First-principles data

formula, system, method, remark, frozen-atom removal energy (to take neutral SiH2 far away with every atom frozen) [eV]
"(2×1)-reconstructed Si(100) surface with one H per dimer atom, to which 1.7 HCl per nm² are then added", "recoil ejection of SiH2 from the surface, T = 0 K, supercell area 1.18 nm², outward normal recoil of the whole SiH2 species, with its Si atom 1.82 Å deeper than the topmost atom and 2 Si–Si bonds to the surface", r2SCAN meta-GGA, this method missed its lab check on differences between elements' cohesive energies, 5.12